formula  symmetry  case  method  remark  result
zinc-blende gallium monoarsenide  F-43m  Sn_Ga–Ga_As pair  r2SCAN  Ga_As–Sn_Ga(-1) can rearrange into a lower defect  binding energy (positive if bound) for Ga_As′′ + Sn_Ga^{•} ⇌ (Ga_As–Sn_Ga)′ 1.07 eV
BaV6O11  P63/mmc  (0001) surface, ending in BaVO3 over V  r2SCAN  -  work function 2.6 eV